Simulation summary

clean GaAs(001) with the β2(2×4) reconstruction, reaction AsH2C(CH3)3(g) → AsHC(CH3)3* + H* (dissociative adsorption) at the two atoms of one dimer (bare As and bare As), dimer in the top layer, surface cell of 2.55 nm² by r2SCAN+rVV10 -> zero-point vibrational energy (ZPVE) correction to the TS energy, relative to the separated reactants -0.07 eV, zero-point correction to ΔE_rxn, from the separated reactants to the product -0.02 eV
amorphous phase of HfSiO4, reaction Hf-O + CH3OH → Hf-OCH3 + H-O of one molecule with one Hf-O bond, for one 2.11 Å bond chosen as representative, with 6 O around the Hf under attack and 1 Si plus 2 Hf around the leaving O, at 92° and 135° to the bond by r2SCAN+rVV10 (remark: a learned potential made the glass; other bonds change too; the attacked bond doesn't fully break) -> ZPE(TS) − ZPE(free gas) − ZPE(empty glass) 0.10 eV, ΔE_ZPE for the reaction (starting from the free gas and the empty glass) 0.13 eV